{"compound": "gas-phase ion-pair formation e⁻ + GaH(NMe2) → GaH⁺ + NMe2⁻ + e⁻", "method": "PBE0-D3(BJ)//ωB97X-D3(BJ)", "remark": "not checked against measurements", "minimum energy thermochemically required for the reaction at 0 K [eV]": 9.59}
{"compound": "dissociative (e,2e) reaction of gas-phase Sr(O2CH)2 leading to neutral Sr(O2CH) and structurally rearranged O2CH⁺", "method": "r2SCAN-D4//ωB97X-D3(BJ)", "remark": "not checked against measurements", "minimum energy thermochemically required for the reaction at 0 K [eV]": 13.13}